Computed values

1. monoclinic HfO2 [P21/c], interstitial Au, net spin 0 μB at charge +3 and 1 μB at charge +2: r2SCAN + one-dimensional multiphonon theory with HSE06 coupling (remark: one charge is never the lowest (negative U); from an extrapolated curve; other routes probably dominate; such values missed their lab check badly, and real capture can be far faster) direct nonradiative multiphonon electron capture cross section at T = 300 K, initial charge state +3 1.1e-24 cm²
2. wurtzite gallium mononitride, As_N center, overall spin moment 1 μB when the defect charge is +1, 0 μB when it is 0: DD-r2SCAN + one-dimensional multiphonon theory with HSE06 coupling (remark: from an extrapolated curve; near or past the s-wave limit, so it only shows fast capture; such values missed their lab check badly, and real capture can be far faster) hole-capture cross section of the 0 charge state at 300 K, direct multiphonon process 3.4e-14 cm²
3. 4H-SiC [P63mc], interstitial Fe, net spin 3 μB at charge +1 and 2 μB at charge 0, in a metastable form at charge +1: r2SCAN + one-dimensional multiphonon theory with HSE06 coupling (remark: the carrier changes its orbital on the way; from an extrapolated curve; other routes probably dominate; such values missed their lab check badly, and real capture can be far faster) direct nonradiative multiphonon electron capture cross section at T = 300 K, initial charge state +1 2.1e-20 cm², hole-capture cross section of the 0 charge state at 300 K, direct multiphonon process 2.5e-19 cm²